Calculated properties

When Rh5Ni3 in #119 is calculated with PBEsol+DMFT, the calculated band gap is 0.00 eV.